First-principles data

## Ca2Zn5Ge [P21/m]
r2SCAN results
phonon-limited resistivity along the most conductive direction at 300 K: 19.01 μΩ·cm
electrical resistivity anisotropy ratio (max/min): 5.67
phonon contribution to the resistivity at 77 K (Ziman formula, r2SCAN meta-GGA): 6.66 μΩ·cm
temperature coefficient of the phonon-limited resistivity at 300 K in r2SCAN: 0.353 % per K
r2SCAN Drude scattering time τ at 300 K: 12.1 fs
r2SCAN plasma frequency: 3.32 eV

## VB [Pnma], spin-orbit: if heavy
r2SCAN results
phonon-limited resistivity along the most conductive direction at 300 K: 9.64 μΩ·cm
electrical resistivity anisotropy ratio (max/min): 1.46
r2SCAN Ziman electron-phonon resistivity at 77 K, SOC-corrected where applicable: 0.40 μΩ·cm
relative increase in electron-phonon resistivity with temperature at 300 K in r²SCAN (spin-orbit correction included, if any): 0.497 % per K
electron Drude lifetime τD at T = 300 K from r2SCAN, with spin–orbit correction if any: 33.1 fs
plasma frequency (r2SCAN, with any SOC correction): 3.59 eV

## BaMg2Si2 [I4/mmm]
PBEsol results
phonon-limited resistivity along the most conductive direction at 300 K: 43.91 μΩ·cm
electrical resistivity anisotropy ratio (max/min): 1.01
ρph(77 K) from Ziman's resistivity formula: 6.07 μΩ·cm
temperature coefficient of resistivity (TCR) due to electron-phonon scattering at 300 K: 0.373 % per K
Drude relaxation time at 300 K: 17.5 fs
plasma frequency (PBEsol): 2.52 eV

## NiPd3Si4 [P21/m]
r2SCAN results
phonon-limited resistivity along the most conductive direction at 300 K: 13.80 μΩ·cm